Calculated properties

crystal  system  functional  remark  result
the gas-phase ion-pair formation e⁻ + i-C3F7 → CF3CCF3⁺ (rearranged) + F⁻ + e⁻  parent molecule: heptafluoroisopropyl radical  B2GP-PLYP-D3(BJ)//ωB97X-D3(BJ)  not checked against measurements  0 K thermochemical threshold energy 9.84 eV
unmodified ZrO2(-111) in the monoclinic phase  ordered monolayer of the carboxylic acid C9H18O2 (R-COOH → RCOO* + H*, R = octyl, H* on a surface anion), packing density 4.51 molecules/nm², 2 per supercell  r²SCAN+rVV10 on rev-vdW-DF2 geometries  this kind of calculation missed its lab check; such changes were mostly too negative  ΔΦ (vacuum level shift, no band bending) -1.33 eV
amorphous SiO2 bearing 4.1 OH groups per square nanometer  O atom (in C4H10AlO; bonded to C and Al; accepting an H bond from O) of reacted AlMe2(OiPr) (split into C4H10AlO (on O) and CH3 (on Si)), θ = 0.69 nm⁻²  r²SCAN+rVV10  one small patch, and a learned potential made the glass; the surface is metastable, as it has a lower form; other products may be lower  O–C bond length 1.44 Å; O–Al bond length 1.71 Å; length of the hydrogen bond accepted from oxygen, measured between H and the acceptor 1.55 Å; Δz above the uppermost heavy atom of the adsorbate-free surface 0.7 Å
zinc- and titanium-codoped wurtzite AlN, with 8.33% and 8.33% of cation sites occupied, respectively  (0001) film, -2% biaxial strain, one Al40Zn4Ti4N48 SQS, single-domain  r²SCAN+rVV10  not checked against measurements  second-order elastic constant C11 405 GPa; second-order elastic constant C12 171 GPa; second-order elastic constant C13 121 GPa; second-order elastic constant C33 388 GPa; second-order elastic constant C44 100 GPa
an isolated pair of neutral H and Br atoms  lowest electronic state found, classical scattering by the repulsive part of the potential, by centre-of-mass energy  scalar-relativistic CCSD(T)  not checked against measurements  σMT(E = 100 eV) 0.921 Å²; σMT(E = 300 eV) 0.404 Å²; σMT(E = 1000 eV) 0.141 Å²; σMT(E = 3000 eV) 0.0450 Å²
hydroxylated monoclinic HfO2(001), with 7.6 bridging OH per nm²  reaction O-H* + WF6 → O-WF5* + HF (first ligand exchange), calculated in a cell of 1.06 square nanometers  r²SCAN+rVV10  not checked against measurements  initial-state adsorption energy ΔE_ads (negative if energetically favourable) -1.65 eV; energy of the separated products relative to the separated reactants for the best site identified -1.33 eV
gas-phase dissociative ionization e⁻ + MoCpMe(CO)3 → MoCp(CO)3⁺ + CH3 + 2 e⁻  -  ωB97M-V//ωB97X-D3(BJ)  not checked against measurements  0 K thermochemical threshold energy 9.07 eV
amorphous In-Ga-Zn-O (In:Ga:Zn = 2:1:1)  O atom (bonded to 2 In and 2 Zn; 3.28 Å from the defect) at interstitial H (charge +1; as a hydroxyl; nearest metals In at 2.6 Å, In at 2.8 Å, Ga at 2.8 Å, In at 2.9 Å and Ga at 3.1 Å)  HSE06 on r²SCAN geometries  such values missed their lab check; a learned potential made the glass  ¹⁷O quadrupolar coupling constant C_Q -2.48 MHz
amorphous In-Ga-Zn-O (In:Ga:Zn = 4:2:3)  In atom (bonded to 5 O; 2.68 Å from the defect) at an O vacancy (charge +2; the missing O was bonded to 3 In; nearest metals In at 2.3 Å, In at 2.4 Å, In at 2.7 Å, Ga at 3.0 Å and Zn at 3.1 Å)  r2SCAN  such values missed their lab check, which had only other elements; a learned potential made the glass; includes a lasting rearrangement of the glass  ¹¹⁵In nuclear quadrupole coupling constant (C_Q) 381 MHz; EFG asymmetry parameter η 0.61
rock salt AlN with Ca on 12.5% of the cation sites and Zr on 12.5% of the cation sites  stress-free, one quasi-random Al36Ca6Zr6N48 cell  r²SCAN+rVV10  -  effective CN of N 5.4; average bond length lav of N 2.084 Å
formation of RuH(OH)F4 from RuOF4 and H2 via gas-phase addition  -  ωB97X-V  spin-contaminated; a species has a lower, rearranged form  partial charge on the product's ruthenium atom (Hirshfeld scheme) 0.81 e
clean Si(001)-(2×1) surface with Ge as the topmost atomic layer  reaction Bi (second layer) + Ge (top layer) → Bi (top layer) + Ge (second layer) (direct exchange between the top two layers; the two bonded atoms swap places directly, with no adatom or vacancy to help), cell cross-section 2.36 nm² parallel to the surface  RPBE//r²SCAN+rVV10  not checked against measurements  reaction barrier 0.56 eV; reverse activation energy 1.58 eV
gas-phase dissociative ionization e⁻ + Se(tBu)Cl → SeCl + tBu⁺ + 2 e⁻  -  B2GP-PLYP-D3(BJ)//ωB97X-D3(BJ)  not checked against measurements  0 K thermochemical threshold energy 9.24 eV
aqueous cleavage of the Ge-Si bond of Ge(OSiH3)2(SiH3)-SiH3 (a cluster model of SiGe under its native oxide) by water  in neat water with 3 additional explicit waters, direct route without adduct formation  ωB97M-V/SMD//B3LYP-D4  this method missed its lab check; the change with temperature is unreliable; ωB97M-V's barriers for Ge and SiGe are far above those from measured etch rates  overall free-energy barrier ΔG‡ (80 °C, largest climb from the reactants or any earlier minimum) 167.8 kJ mol⁻¹; per-bond log10 TST rate (rate in s⁻¹) in water alone at T = 80 °C -12.0; overall free-energy barrier ΔG‡ (160 °C, largest climb from the reactants or any earlier minimum) 182.4 kJ mol⁻¹; per-bond log10 TST rate (rate in s⁻¹) in water alone at T = 160 °C -9.0
H interstitial at Si3N4/polar GaN interfaces  5.4 Å into the GaN from interface 2, the N face, (000-1), of GaN against Si3N4, bonded to 1 Ga + 1 N at charge +1, bonded to 3 Ga at charge -1  r2SCAN  one site in one model; the same calculation in HSE06 missed its lab check  ε(+1/-1) − E_VBM, GaN 2.13 eV
amorphous ternary oxide containing indium and zinc in a mole ratio of 2 to 1  In atom (bonded to 6 O; 3.92 Å from the defect) at interstitial H (charge +1; as a hydroxyl; nearest metals Zn at 2.4 Å, In at 2.7 Å, In at 2.7 Å, Zn at 2.8 Å and In at 2.9 Å)  r2SCAN  such values missed their lab check, which had only other elements; a learned potential made the glass; includes a lasting rearrangement of the glass  ¹¹⁵In nuclear quadrupole coupling constant (C_Q) -130 MHz; EFG asymmetry parameter η 0.58